Simulation summary

Within r2SCAN, Cs$_2$AgHgF$_6$ [#139] is found to have a V$_{zz}$ at the Cs nucleus of -0.43 ×10²¹ V/m², an EFG asymmetry (Cs) of 0.00, a Cs quadrupolar coupling constant C$_Q$ (absolute value) of 0.036 MHz, a highest nuclear quadrupole resonance frequency of cesium of 0.008 MHz, a V$_{zz}$ at the Ag nucleus of -10.2 ×10²¹ V/m² and an EFG asymmetry (Ag) of 0.00. Y$_3$Mg$_3$RhPd$_2$ [#189] was studied in r2SCAN, where its V$_{zz}$ at the Y nucleus equals 0.70 ×10²¹ V/m², its EFG asymmetry (Y) equals 0.35, its V$_{zz}$ at the Mg nucleus equals 0.70 ×10²¹ V/m², its EFG asymmetry (Mg) equals 0.56, its Mg quadrupolar coupling constant C$_Q$ (absolute value) equals 3.39 MHz and its highest nuclear quadrupole resonance frequency of magnesium equals 0.963 MHz.